Formula & Case & Theory & Remark & Length of the new H-Si bond in the product [Å] & Length of the new As-Si bond in the product [Å] \\
\hline
otherwise clean Si(001)-2×1 & reaction AsH2* → AsH* + H* (decomposition of an adsorbed fragment; the group's H moves to a surface Si atom that is two bonds from its site, and its As atom bonds to a surface Si atom that is two bonds from its site) at the two atoms of one dimer (Si-AsH2 and Si-H), 2.36 nm² cell & r²SCAN+rVV10 & a bare dimer is flat rather than buckled in some state; its electronic state is in doubt & 1.49 & 2.51 \\